Calculations on double perovskite La2MgO6Zr with r2SCAN meta-GGA yield a mass density of 6.13 g/cm3, a ΔE vs. competing phases of 4 meV/atom and a cohesive energy of 6.83 eV atom⁻¹. With r2SCAN meta-GGA, we obtain for Bi3FO4 (space group I23) a mass density of 8.74 g/cm3, a ΔE vs. competing phases of 4 meV/atom and a cohesive energy of 3.91 eV atom⁻¹. Calculations on Pt4Ge8P (space group P4mm) with r2SCAN meta-GGA yield a mass density of 9.37 g/cm3, a cohesive energy of 4.51 eV atom⁻¹ and a DOS(EF) of 0.496 per eV per atom. Calculations on CdGa2O4 spinel with r2SCAN meta-GGA yield a mass density of 6.57 g/cm3, a ΔE vs. competing phases of -12 meV/atom and a cohesive energy of 4.45 eV atom⁻¹. As measured, it has a density of 6.62 g/cm³ (spinel, X-ray density). With r2SCAN meta-GGA, we obtain for AlNi3Pt4 (space group P4/mmm) a mass density of 15.32 g/cm3 and a cohesive energy of 5.41 eV atom⁻¹. With r²SCAN+rVV10, we obtain for C3H3N3S3 (space group P-1) a mass density of 1.85 g/cm3, a ΔE vs. competing phases of 100 meV/atom and a cohesive energy of 4.53 eV atom⁻¹. With r2SCAN meta-GGA, we obtain for B6In2O12Si (space group R-3) a mass density of 3.60 g/cm3, a ΔE vs. competing phases of 88 meV/atom and a cohesive energy of 6.16 eV atom⁻¹. Calculations on KAl3Ge (space group P4/nmm) with r²SCAN+rVV10 yield a mass density of 3.02 g/cm3, a ΔE vs. competing phases of 87 meV/atom, a cohesive energy of 3.32 eV atom⁻¹ and a DOS(EF) of 0.31 per eV per atom. With r2SCAN meta-GGA, we obtain for O4RuTa (space group C2/m) a mass density of 8.53 g/cm3, a cohesive energy of 6.41 eV atom⁻¹ and a DOS(EF) of 0.142 per eV per atom. With r2SCAN meta-GGA, we obtain for RuSi (space group Cmcm) a mass density of 8.20 g/cm3, a ΔE vs. competing phases of 158 meV/atom, a cohesive energy of 5.98 eV atom⁻¹ and a DOS(EF) of 0.20 per eV per atom. When RuSi (FeSi type, P213) is measured, the density is 8.25 g/cm³. With r2SCAN meta-GGA, we obtain for As2Mg2Sn7Te8 (space group R-3m) a mass density of 5.71 g/cm3, a ΔE vs. competing phases of 114 meV/atom, a cohesive energy of 2.92 eV atom⁻¹ and a DOS(EF) of 0.58 per eV per atom. With r2SCAN meta-GGA, we obtain for AgSb2Sc3Te2 (space group R3m) a mass density of 5.64 g/cm3, a ΔE vs. competing phases of 64 meV/atom, a cohesive energy of 4.08 eV atom⁻¹ and a DOS(EF) of 0.14 per eV per atom. Calculations on N5Ti4 (space group Cmcm) with DFT (PBEsol) yield a mass density of 4.85 g/cm3, a ΔE vs. competing phases of 117 meV/atom and a DOS(EF) of 0.20 per eV per atom. With r²SCAN+rVV10, we obtain for GaTc2V (space group Fm-3m) a mass density of 9.60 g/cm3, a cohesive energy of 5.63 eV atom⁻¹ and a DOS(EF) of 0.852 per eV per atom. With r²SCAN+U+rVV10, we obtain for KNiS4V (space group P42/mnm) a mass density of 2.69 g/cm3. Calculations on Bi3GaO6 (space group Cmc21) with r²SCAN+rVV10 yield a mass density of 8.79 g/cm3, a ΔE vs. competing phases of 58 meV/atom and a cohesive energy of 4.27 eV atom⁻¹. Calculations on AcBa15LaO48Sn15 (space group P1) with B3LYP yield a mass density of 6.95 g/cm3 and a ΔE vs. competing phases of 29 meV/atom. Calculations on KSm63 (space group Fm-3m) with r2SCAN meta-GGA yield a mass density of 7.22 g/cm3 and a DOS(EF) of 1.25 per eV per atom. Calculations on Sc2WC2Br (space group P-6m2) with r2SCAN meta-GGA yield a mass density of 7.47 g/cm3, a ΔE vs. competing phases of 188 meV/atom, a cohesive energy of 6.17 eV atom⁻¹ and a DOS(EF) of 0.54 per eV per atom. With r²SCAN+rVV10, we obtain for KMnO6SrTa (space group F-43m) a mass density of 6.54 g/cm3, a ΔE vs. competing phases of 31 meV/atom and a cohesive energy of 5.99 eV atom⁻¹. Calculations on Na3ScIr2Te6 (space group C2/m) with r²SCAN+rVV10 yield a mass density of 6.70 g/cm3, a ΔE vs. competing phases of 100 meV/atom and a cohesive energy of 3.90 eV atom⁻¹. Calculations on Ti5WPt7Ge5Sb2 (space group P1) with r2SCAN meta-GGA yield a mass density of 10.50 g/cm3, a ΔE vs. competing phases of 105 meV/atom and a cohesive energy of 5.52 eV atom⁻¹. With r²SCAN+U, we obtain for O2V (space group Imma) a mass density of 4.17 g/cm3, a ΔE vs. competing phases of 31 meV/atom and a DOS(EF) of 0.04 per eV per atom. Experimentally, O2V (P21/c) has a density of 4.65 g/cm³. Calculations on InS2Tl (space group C2/c) with r²SCAN+rVV10 yield a mass density of 5.90 g/cm3, a ΔE vs. competing phases of 35 meV/atom and a cohesive energy of 3.47 eV atom⁻¹. Calculations on AlBiMg7Te7 (space group R3m) with r²SCAN+rVV10 yield a mass density of 4.06 g/cm3, a ΔE vs. competing phases of 57 meV/atom and a cohesive energy of 3.13 eV atom⁻¹. Calculations on Al7CrO12 (space group R-3) with r2SCAN meta-GGA yield a mass density of 4.15 g/cm3, a ΔE vs. competing phases of 12 meV/atom and a cohesive energy of 6.32 eV atom⁻¹. Calculations on Si5Sn (space group C2/m) with r²SCAN+rVV10 yield a mass density of 3.20 g/cm3, a ΔE vs. competing phases of 60 meV/atom and a cohesive energy of 4.53 eV atom⁻¹. Calculations on MoO7Sn2 (space group P21/c) with r²SCAN+rVV10 yield a mass density of 6.15 g/cm3 and a cohesive energy of 5.27 eV atom⁻¹. Calculations on GaPt3Si5 (space group Imm2) with r2SCAN meta-GGA yield a mass density of 9.11 g/cm3, a ΔE vs. competing phases of -4 meV/atom, a cohesive energy of 5.31 eV atom⁻¹ and a DOS(EF) of 0.15 per eV per atom. Calculations on CsLuN6Sc2Zr2 (space group P-3m1) with r2SCAN meta-GGA yield a mass density of 4.99 g/cm3, a ΔE vs. competing phases of 25 meV/atom, a cohesive energy of 6.20 eV atom⁻¹ and a DOS(EF) of 0.11 per eV per atom. Calculations on B2S3 (space group Ama2) with optB86b-vdW yield a mass density of 1.90 g/cm3. Experiment gives B2S3 (amorphous) a density of 1.55 g/cm³ (298 K). With r2SCAN meta-GGA, we obtain for BaIrTe6Zr2 (space group C2/m) a mass density of 6.15 g/cm3, a ΔE vs. competing phases of 147 meV/atom and a cohesive energy of 4.40 eV atom⁻¹.